DFT results

PBEsol on HSE06 geometries gives interstitial C (charge +2; 1.6 Å into the amorphous SiO2 from the interface; nearest its centre are C at 0.0 Å, O at 1.1 Å and C at 1.3 Å) in a stack of SiO2 layer on the 4H-SiC(1-100) surface (remark: atoms' shifts narrowly missed their lab check; one small model of the interface; includes a wider rearrangement of the stack; atoms move off their sites) a defect-induced initial-state O 1s core-level shift for one atom 1.1 Å from the defect center of 2.42 eV, a defect-induced initial-state C 1s core-level shift for one atom 1.3 Å from the defect center of -0.47 eV, a defect-induced initial-state Si 2p core-level shift for one atom 2.6 Å from the defect center of 0.86 eV, a defect-induced initial-state O 1s core-level shift for one atom 2.8 Å from the defect center of 1.00 eV, a defect-induced initial-state Si 2p core-level shift for one atom 2.8 Å from the defect center of 0.75 eV and an initial-state O 1s core-level shift (CLS) in binding energy due to the defect for a single atom at 2.9 Å from its centre (3rd highest in value of 3 inequivalent sites there) of 0.57 eV.
r2SCAN predicts that cleavage along a (001) plane doped with Sn at Si sites in moly disilicide (space group I4/mmm) (C11b structure, 2.44 Sn per nm² or 1 per 4 primitive cells of the plane, charge-neutral cell, cleaved between atomic planes 1.33 Å apart, Si-terminated on both sides) (remark: not checked against measurements) has a W_sep(with Sn) − W_sep(pure) per Sn atom for rigid cleavage of -1.56 eV, a critical cleavage stress σc for rigid separation of 31.0 GPa and a peak traction change Δσ_max/σ_max,0 relative to the pure crystal of -12.3 %.
r²SCAN+rVV10 with HSE06 band edges gives palladium at an interstitial site (Pd_i) in orthorhombic germanium(II) selenide (μi = μi(pure element) for every species) (remark: a lower state may be missing; not checked against measurements) a defect formation energy E^f for a mid-gap Fermi level of 0.44 eV and a defect charge state q (EF at midgap) of 0.00 e.
RPBE//rev-vdW-DF2 predicts that the reaction CHCCHCHC* → CHCHC* + CHC* on Ir(100) has a forward activation barrier from the adsorbed reactant of 1.62 eV.
HSE06 on r²SCAN geometries predicts that an O atom (bonded to 2 In, 1 Ga and 1 Zn; 3.79 Å from the defect) at an O vacancy with one H 2.0 Å away (charge -1; as H on metal; the missing O was bonded to 3 In and 1 Ga; the metals nearest to the vacant site are Ga at 1.8 Å, In at 1.8 Å, In at 2.2 Å, In at 2.4 Å and Ga at 3.8 Å) in amorphous mixed oxide of indium, gallium and zinc in the atomic proportions 3:2:1 (remark: such values missed their lab check; a learned potential made the glass; it may ionize in a larger cell; metals trap two of the electrons, and in HSE06 such forms are almost never as stable as charge +1) has an oxygen-17 quadrupolar coupling C_Q of -2.83 MHz.
r2SCAN predicts that an O atom (bonded to 1 In, 1 Ga and 1 Zn; 2.54 Å from the defect) at an O vacancy with one H 2.2 Å away (charge -1; as H on metal; the missing O was bonded to 1 In, 1 Ga and 2 Zn; the metals nearest to the vacant site are Ga at 1.7 Å, Zn at 1.8 Å, Zn at 2.3 Å, In at 2.4 Å and Zn at 2.9 Å) in a-InGaZnO4 cooled at a rate of 3 × 10¹² K/s (remark: such values missed their lab check; a learned potential made the glass; metals trap two of the electrons, and in HSE06 such forms are almost never as stable as charge +1) has an oxygen-17 quadrupolar coupling C_Q of 5.21 MHz and an asymmetry parameter η of the electric field gradient tensor of 0.75.
TASK on r²SCAN geometries gives ZnTe (space group F-43m) doped with 5.6×10²⁰ cm⁻³ Na occupying 3.12% of the Zn sublattice (neutral dopants in a periodic supercell, lattice constants fixed at the undoped r2SCAN+rVV10 values, without SOC) (remark: not checked against measurements) a valence band maximum minus Fermi energy for the pristine crystal with an equal number of holes in the rigid-band picture of 0.164 eV and a N(EF) of the undoped host with rigid bands at the same hole concentration of 5.1e+21 per eV per cm³.
transition-state theory on r²SCAN+rVV10 gives a lone Cr ad-atom directly on AlN(10-10), with no layer in between (remark: this method missed its lab check on barriers; assumes that the spin changes freely along the path) a site-to-site jump frequency per path along the second-easiest direction at 25 °C of 0.00016 s⁻¹, a site-to-site jump frequency per path along the second-easiest direction at 100 °C of 0.37 s⁻¹, a site-to-site jump frequency per path along the second-easiest direction at 250 °C of 2600 s⁻¹ and a site-to-site jump frequency per path along the second-easiest direction at 400 °C of 350000 s⁻¹.
B3LYP-D4/C-PCM with no outer waters gives aqueous [Cu(C4H2O4)(H2O)2]⁻ (T-shaped, singlet, ligand bound by 1 carboxyl O; ligand, in any protonation state: maleate) a Cu–O(carboxyl) distance of 1.917 angstrom, a shortest Cu–O(water) distance of 1.971 angstrom and a Cu–H2O bond length (max) of 2.319 angstrom.
r²SCAN+rVV10 gives a Hf atom (in C16H41HfN4; bonded to 4 N, and to O of the surface) of reacted Hf(NEt2)4 (turned into C16H41HfN4 (with H from the slab, on O)) on a-Al2O3 functionalized with OH at 7.2 groups/nm² (coverage 0.45 × 10¹⁴ cm⁻²) (remark: one small patch, and a learned potential made the glass; the surface is metastable, as it has a lower form; other products may be lower) a d_min(Hf–N) of 2.05 angstrom, a distance from Hf to its farthest bonded N neighbor of 2.52 angstrom, a length of the Hf-O bond to the substrate of 1.93 angstrom and a vertical position with respect to the top non-H surface atom prior to adsorption of 1.9 angstrom.
finite-field PBEsol gives those unreacted O-H bonds that were held in place (5 per cell) around the step Hf-O-H* + Ti(OMe)4 → Hf-O-Ti(OMe)3* + MeOH (earlier: HfCl4 binds at O-H and loses Cl as HCl, then H2O replaces the grafted group's Cl with OH, releasing HCl (three times)) on Q³ α-cristobalite SiO2(101) surface (4.9 SiOH nm⁻²) (supercell cross-section 1.6 nm²) (remark: not checked against measurements; the product may have lower forms; each bond is taken as a local mode) a total stretching-mode intensity IIR after the reaction step (surface-normal field) of 519 km/mol.
HSE06-D3(BJ)//r²SCAN+rVV10 gives the reaction CH3(g) + H* → CH4(g) (abstraction by a radical) at a surface In atom on H-terminated InN(0001) (θ_H = 0.75 ML, cell area 1.30 nm²) (remark: not checked against measurements; its electronic state is in doubt) an overall reaction energy, from separated reactants to separated products of -2.22 eV, a product-complex energy relative to the separated reactants (products adsorbed, not yet desorbed) of -2.57 eV and a desorption energy of the gas-phase product of 0.34 eV.